Crystal	Case	Functional	Remark	Result
amorphous InGaZnO4 of low density (4.75 g/cm³)	Zn atom (bonded to 4 O; 3.77 Å from the defect) at an O vacancy holding two H (charge +2; as one H on metal and a hydroxyl; the missing O was bonded to 2 In and 1 Ga; nearest metals Ga at 1.7 Å, In at 2.0 Å, In at 2.4 Å, Ga at 3.3 Å and Zn at 3.8 Å)	DFT-r2SCAN	such values missed their lab check; a learned potential made the glass	quadrupole coupling C_Q of ⁶⁷Zn -26.5 MHz; field-gradient asymmetry η 0.80
amorphous InZnO_x (In/Zn = 1/3)	Zn atom (bonded to 5 O at 1.92 to 2.17 Å), defect-free, melt-quenched sample 3	LAK on r2SCAN geometries	such values missed their lab check; a learned potential made the glass	quadrupole coupling C_Q of ⁶⁷Zn -11.0 MHz